## In8P3NAs4 in R3m
DFT (PBEsol) results
bulk modulus B_0: 64 GPa

## Ge₄SSe₃ in Pm
rev-vdW-DF2 results
formation energy: -0.28 eV per atom

## HfTa2Nb2N5 in I4mm, +0.75% biaxial strain in the (001) plane
DFT (PBEsol) results
volume: 10.8 Å³ per atom

## GaCuBr₄, 2D form
DFT (PBE) results
electron affinity χ: 4.75 eV

## Sn₃Ge₃N₈ in Imm2
DFT (PBE) results
volume: 12.0 Å³ per atom

## HfZrS2Se2 in P3m1
PBE+D3(BJ) results
formation energy: -1.52 eV per atom

## Cs2AgSbBr6 double perovskite in Fm-3m
DFT (PBEsol) results
computed direct band gap: 1.827 eV

## h-WO₃ in P6/mmm
DFT (PBE) results
elastic tensor component C33: 559.1 GPa
elastic tensor component C44: 59.07 GPa

## HfSiC₂ in P3m1
GLLB-SC results
remark: doubtful
harmonic average of the effective mass of holes over crystal directions: 4.073 m_0

## Hf2TiNb2N5 in Immm
DFT (PBE) results
volume: 10.9 Å³ per atom

## PdBeF₆ in R3̄, -3.6% biaxial strain parallel to (0001)
DFT (PBE) results
volume: 10.1 Å³ per atom

## SbAl₅P₃As₃ in Cm
DFT (PBE) results
density ρ: 3.487 g/cm3
average nearest-neighbor distance ⟨d_NN⟩: 2.433 Å
a: 20.41 Å
lattice constant b: 3.971 Å
c-axis lattice parameter: 6.881 Å
∠(a, c) of the conventional cell: 101.2 degrees